Pd3AuBi2Sb6 in R-3, neutral Au-on-Bi antisite, 48-atom cell by DFT (PBEsol) -> density of states within about 0.4 eV of the Fermi level 0.415 states/eV per atom
Ta4Au, (001) surface slab, about 11 Å thick ({110} on the underlying cubic axes), with Nb for the outermost Ta by DFT (r2SCAN) -> computed band gap 0.00 eV
magnesium acetylide in P4_2/mnm, substitutional Ge on the Mg site, 1 in 16 by hybrid DFT (HSE06) -> substitution energy 4.39 eV
Pt2B in P6_3/mmc, substitutional Sb on the Pt site, 1 in 16 by r2SCAN+SOC -> substitution energy 0.93 eV
Ba2SnBi2(0 0 1) surface in Immm, 5.1 Å film by HISS -> density of states within about 0.2 eV of the Fermi level 0.852 states/eV per atom
Ca4LuB3O10 in Cm, neutral O-site vacancy (site 5 of 6), 36-atom cell, from the pure elements by hybrid DFT (HSE06) -> formation energy 6.49 eV
nickel selenide, (110) surface slab, about 9 Å thick, with S for the outermost Se by DFT (PBEsol) -> mean distance to the nearest neighbour 2.165 Å, height between the outermost atoms 8.058 Å, distance from a replaced site to the nearest atom of the rest of the film 2.081 Å
Au5Cu6Zn(0 0 1) surface in Immm, 17.7 Å film by hybrid DFT (HSE06) (remark: doubtful: it includes the strain energy of another functional's geometry) -> surface energy 1.12 J/m²
Pb3CdSn3Te7 in P1, neutral Pb-on-Te antisite (site 4 of 7), 28-atom cell by hybrid DFT (HSE06) -> computed gap between filled and empty levels 0.000 eV
Y2Sb in Pnma by DFT (r2SCAN) -> lattice constant a 8.151 Å, lattice constant b 4.367 Å, lattice constant c 9.641 Å, density 5.798 g/cm³, mean distance to the nearest neighbour 3.088 Å, shortest distance between two atoms 3.028 Å
ZnSn4 in Ccce by DFT (r2SCAN) (remark: doubtful) -> density of states within about 0.2 eV of the Fermi level 0.381 states/eV per atom
TaRh2, (001) film, about 12 Å thick, with Co for the outermost Rh by DFT (PBEsol) -> density of states within about 0.2 eV of the Fermi level 0.638 states/eV per atom
Y3Ag2PdSi2Ge in Amm2 by DFT (r2SCAN) -> density of states within about 0.4 eV of the Fermi level 0.362 states/eV per atom, energy of mixing from Y3Ag3Si2Ge and Y3Pd3Si2Ge in the P-62m structure 2.945 meV/atom
LiPdH(1 1 0) surface in P4/mmm, 15.6 Å film by DFT (PBEsol) -> work function 3.55 eV
NiAu2Zn in P4/mmm, neutral Zn-site vacancy, 32-atom cell, from the pure elements by N12 (remark: doubtful: it includes the strain energy of another functional's geometry) -> formation energy 1.57 eV
MgZn5SeTe5 in P3m1, neutral Mg interstitial, 36-atom cell by hybrid DFT (HSE06) -> computed widest gap near the Fermi level 1.220 eV, computed gap between filled and empty levels 1.220 eV